Within r2SCAN, AlInAsSb (P3m1) is found to have a length of lattice vector a of 4.321 angstrom and a lattice parameter c of 14.26 angstrom.
Within PBEsol, an In_Ga center (site 3 of 3) in Ga4Pt3IrSr2 (C222) (sublattice concentration 1/12) is found to have a density of electronic states g(E) within roughly 0.4 eV on either side of the Fermi level of 0.432 states/eV per atom.
Within PBEsol, TiPb3O5 (P21) is found to have a bulk modulus K of 22 GPa.
Within r2SCAN, Zn2Pd3AgSi4 (C2) is found to have a bulk modulus K of 118 GPa.
Ti7CN6 (C2/m) was studied in LDA, where its density of electronic states g(E) within roughly 0.4 eV on either side of the Fermi level equals 0.396 states/eV per atom.
Within HSE06, a neutral V_Au center in AgAu2Pd9 (P4/mmm) (24-atom supercell, referenced to the pure elements) (remark: doubtful: it includes the strain energy of another functional's geometry) is found to have a formation energy of 1.6 eV.
Within LDA, Fe substituting for Mo in alpha-MoO3 (Pnma) (6.25% Fe) (remark: doubtful: the cells may differ in a second way, such as a distortion that only some of them made, so their differences needn't come from the stated change) is found to have a net spin magnetic moment per cell of 4 Bohr magnetons and a highest spin moment of any atom of 3.126 Bohr magnetons.
Within SG4, a (110)-oriented surface of BiAg2SbSe4 (Imma) (14.3-Å-thick slab) is found to have an EA of 4.0 eV.